First-principles data

HfV3B8 (hafnium vanadium boride) (space group No. 191) by HSE06 hybrid DFT => density of states within about 0.4 eV of the Fermi level 0.267 states/eV per atom
A15 Ta3Sn by HSE06 hybrid DFT => density of states within about 0.4 eV of the Fermi level 0.793 states/eV per atom, highest zone-centre vibration of the computed cell 212.3 cm⁻¹
La2GaAl2Ge (lanthanum gallium aluminum germanide) (space group No. 38) by HISS => density of states within about 0.4 eV of the Fermi level 0.340 states/eV per atom
Sr2AgAl (space group C2) by DFT (PBEsol) => density of states within about 0.4 eV of the Fermi level 0.831 states/eV per atom
HfTi4MoN6 (hafnium titanium molybdenum nitride) (space group No. 123) by mBEEF => density of states within about 0.4 eV of the Fermi level 0.473 states/eV per atom
TiMo3Se2Te6 (space group No. 156), uniaxial strain ∥ [1-100]: +2% by optB88-vdW => density of states within about 0.4 eV of the Fermi level 0.309 states/eV per atom
Ti2NbMo3 (space group Pm) by r2SCAN meta-GGA => density of states within about 0.4 eV of the Fermi level 0.861 states/eV per atom
LuSbO2 (space group No. 12) by optPBE-vdW => density of states within about 0.4 eV of the Fermi level 0.188 states/eV per atom